With DFT-r2SCAN, we obtain for LuCo4B4 (space group #137) a volumetric mass density of 8.89 g cm⁻³ and a DOS at the Fermi level of 0.30 per eV per atom.

Calculations on MgPd3O4 (space group P-43n) with DFT-r2SCAN yield a volumetric mass density of 7.41 g cm⁻³, a decomposition energy ΔE_d (compound minus competing phases) of 63 meV/atom and an atomisation energy per atom of 4.29 eV/atom.

Calculations on Cs2SrSn4 (space group #11) with DFT-r2SCAN yield a volumetric mass density of 4.57 g cm⁻³, a decomposition energy ΔE_d (compound minus competing phases) of 11 meV/atom and an atomisation energy per atom of 2.80 eV/atom.

With DFT-PBE, we obtain for Ti2ON (space group R-3m) a volumetric mass density of 5.31 g cm⁻³, an atomisation energy per atom of 6.85 eV/atom and a DOS at the Fermi level of 0.44 per eV per atom.

With DFT-r2SCAN, we obtain for Fe9Rh3Ir4 (space group Pm-3m) a volumetric mass density of 12.30 g cm⁻³, a decomposition energy ΔE_d (compound minus competing phases) of 25 meV/atom, an atomisation energy per atom of 5.61 eV/atom and a DOS at the Fermi level of 0.62 per eV per atom.

With DFT-r2SCAN, we obtain for La2CrReN6 (space group #225) a volumetric mass density of 8.49 g cm⁻³, a decomposition energy ΔE_d (compound minus competing phases) of 188 meV/atom, an atomisation energy per atom of 5.61 eV/atom and a DOS at the Fermi level of 0.43 per eV per atom.

Calculations on rubidium calcium hydride (space group #221) with DFT-PBE yield a volumetric mass density of 2.28 g cm⁻³ and an atomisation energy per atom of 2.28 eV/atom.

With DFT-r2SCAN, we obtain for potassium disulfate (space group #44) a volumetric mass density of 2.36 g cm⁻³ and an atomisation energy per atom of 4.22 eV/atom. When K2S2O7 (C2/c) is measured, the density is 2.512 g/cm³ (298 K).

Calculations on ThPb (space group #62) with DFT-r2SCAN yield a volumetric mass density of 11.47 g cm⁻³, a decomposition energy ΔE_d (compound minus competing phases) of 55 meV/atom, an atomisation energy per atom of 4.81 eV/atom and a DOS at the Fermi level of 0.39 per eV per atom. Experiment gives ThPb (tetragonal, related to α-ThSi2, I41/amd) a density of 12.51 g/cm³ (X-ray density, X-ray powder diffraction).

Calculations on 2H-SiC (space group P63mc) with DFT-PBE yield a volumetric mass density of 3.17 g cm⁻³, a decomposition energy ΔE_d (compound minus competing phases) of -200 meV/atom and an atomisation energy per atom of 6.41 eV/atom. In experiments on it, the density is 3.2 g/cm³ (2H wurtzite, single crystal, X-ray density, X-ray diffraction). In experiments on SiC (zincblende, F-43m), the cohesive energy is 6.15 eV per atom.

With r²SCAN+rVV10, we obtain for Tl2MnSnTe4 (space group #121) a volumetric mass density of 7.07 g cm⁻³, a decomposition energy ΔE_d (compound minus competing phases) of -12 meV/atom and an atomisation energy per atom of 3.09 eV/atom.

With DFT-r2SCAN, we obtain for Sr2LaSbO6 (space group #14) a volumetric mass density of 5.85 g cm⁻³, a decomposition energy ΔE_d (compound minus competing phases) of -5 meV/atom and an atomisation energy per atom of 5.56 eV/atom. Experiment gives Sr2LaSbO6 (cubic, Fm-3m) a density of 5.91 g/cm³.

Calculations on Ag3Sb (space group #59) with DFT-r2SCAN yield a volumetric mass density of 9.50 g cm⁻³, a decomposition energy ΔE_d (compound minus competing phases) of 44 meV/atom, an atomisation energy per atom of 2.74 eV/atom and a DOS at the Fermi level of 0.20 per eV per atom. In experiments on Ag3Sb (dyscrasite), the density is 9.74 g/cm³.

Calculations on NbVO4 (space group #88) with r²SCAN+rVV10 yield a volumetric mass density of 5.24 g cm⁻³, a decomposition energy ΔE_d (compound minus competing phases) of 12 meV/atom, an atomisation energy per atom of 6.70 eV/atom and a DOS at the Fermi level of 0.03 per eV per atom.

Calculations on TiCo4Be2Si (space group #139) with DFT-r2SCAN yield a volumetric mass density of 6.81 g cm⁻³, an atomisation energy per atom of 4.84 eV/atom and a DOS at the Fermi level of 0.216 per eV per atom.

Calculations on TbPd3Au4 (space group #166) with DFT-r2SCAN yield a volumetric mass density of 15.13 g cm⁻³, a decomposition energy ΔE_d (compound minus competing phases) of 78 meV/atom and a DOS at the Fermi level of 0.27 per eV per atom.

With r²SCAN+rVV10, we obtain for marcasite-type manganese diantimonide a volumetric mass density of 6.93 g cm⁻³, a decomposition energy ΔE_d (compound minus competing phases) of 44 meV/atom, an atomisation energy per atom of 3.13 eV/atom and a DOS at the Fermi level of 0.36 per eV per atom.

Calculations on MnPt2Zn (space group P4/mmm) with DFT-r2SCAN yield a volumetric mass density of 14.59 g cm⁻³, a decomposition energy ΔE_d (compound minus competing phases) of 23 meV/atom, an atomisation energy per atom of 4.69 eV/atom and a DOS at the Fermi level of 0.27 per eV per atom.

Calculations on LaPtBe (space group P63/mmc) with DFT-r2SCAN yield a volumetric mass density of 9.26 g cm⁻³, a decomposition energy ΔE_d (compound minus competing phases) of 77 meV/atom, an atomisation energy per atom of 5.28 eV/atom and a DOS at the Fermi level of 0.60 per eV per atom.

Calculations on NbVCl6 (space group #43) with DFT-PBE yield a volumetric mass density of 2.92 g cm⁻³, a decomposition energy ΔE_d (compound minus competing phases) of 51 meV/atom, an atomisation energy per atom of 3.89 eV/atom and a DOS at the Fermi level of 0.65 per eV per atom.

With DFT-r2SCAN, we obtain for CsRhBr3 (space group #221) (non-spin-polarized) a volumetric mass density of 5.55 g cm⁻³, an atomisation energy per atom of 3.01 eV/atom and a DOS at the Fermi level of 0.29 per eV per atom.

With DFT-r2SCAN, we obtain for caesium lithium tungstate (space group #82) a volumetric mass density of 4.19 g cm⁻³, a decomposition energy ΔE_d (compound minus competing phases) of 75 meV/atom and an atomisation energy per atom of 5.43 eV/atom.

With DFT-r2SCAN, we obtain for HfZr2O5Te (space group Pmmn) a volumetric mass density of 7.42 g cm⁻³, a decomposition energy ΔE_d (compound minus competing phases) of 56 meV/atom and an atomisation energy per atom of 7.06 eV/atom.

Calculations on FeNiSb2 (space group #58) with DFT-r2SCAN yield a volumetric mass density of 8.20 g cm⁻³, an atomisation energy per atom of 3.66 eV/atom and a DOS at the Fermi level of 0.43 per eV per atom.

With r²SCAN+U, we obtain for Rb2Fe3U2O10 (space group #1) a volumetric mass density of 6.36 g cm⁻³ and a decomposition energy ΔE_d (compound minus competing phases) of 106 meV/atom.

Calculations on NaGeB3 (space group #166) with DFT-r2SCAN yield a volumetric mass density of 3.45 g cm⁻³, a decomposition energy ΔE_d (compound minus competing phases) of 12 meV/atom and an atomisation energy per atom of 4.81 eV/atom.

With r²SCAN+rVV10, we obtain for thallium antimony telluride (space group #166) a volumetric mass density of 7.25 g cm⁻³, a decomposition energy ΔE_d (compound minus competing phases) of -21 meV/atom and an atomisation energy per atom of 2.78 eV/atom. Experiment gives it a density of 7.26 g/cm³.

With DFT-PBE, we obtain for BaCe3O4Cl4 (space group #99) a volumetric mass density of 5.29 g cm⁻³, a decomposition energy ΔE_d (compound minus competing phases) of 44 meV/atom, an atomisation energy per atom of 5.73 eV/atom and a DOS at the Fermi level of 1.27 per eV per atom.

With DFT-PBE, we obtain for Bi2Br3F3 (space group #12) a volumetric mass density of 5.76 g cm⁻³, a decomposition energy ΔE_d (compound minus competing phases) of 52 meV/atom and an atomisation energy per atom of 3.13 eV/atom.

With DFT-r2SCAN, we obtain for La2Pt3Ge5 (space group #129) a volumetric mass density of 10.23 g cm⁻³, a decomposition energy ΔE_d (compound minus competing phases) of 26 meV/atom, an atomisation energy per atom of 5.34 eV/atom and a DOS at the Fermi level of 0.44 per eV per atom.

With DFT-r2SCAN, we obtain for NaCdBi (space group #62) a volumetric mass density of 6.62 g cm⁻³, an atomisation energy per atom of 1.82 eV/atom and a DOS at the Fermi level of 0.03 per eV per atom.

Calculations on Sm7Ag33In8 (space group #216) with DFT-r2SCAN yield a volumetric mass density of 9.45 g cm⁻³, a decomposition energy ΔE_d (compound minus competing phases) of 30 meV/atom and a DOS at the Fermi level of 0.31 per eV per atom.